With r²SCAN on r²SCAN+rVV10 geometries, we obtain for a C atom (bonded to 3 H and N; one of 4 alike) of intact adsorbed W(NtBu)2(NMe2)2 on clean α-Al2O3(0001) surface (coverage = 0.73/nm2) a C Bader charge (ground state) of 0.27 e, a q_Bader(C) with the core hole (hole charge included) of -0.81 e, a Bader electrons gained by the adsorbate upon core-hole creation (overestimates the charge transfer) of 0.13 and a difference between the highest and lowest initial-state C 1s shifts of like atoms of 0.41 eV.